Formula & System & Method & Remark & Mean ICOHP of the intact back bonds to O before the modification (surface Hf bonded to 1 F of the added atoms) [eV] & Mean ICOHP of the intact back bonds to O after the modification (surface Hf bonded to 1 F of the added atoms) [eV] \\
\hline
hydroxylated monoclinic HfO2(001), with 7.6 bridging OH per nm², after adsorbing 7.6 HF per nm² & 1.05 nm² cell & r²SCAN+rVV10 & a rebuilt layer, which a real surface needn't reach; from a provisional projection & -4.55 & -4.20 \\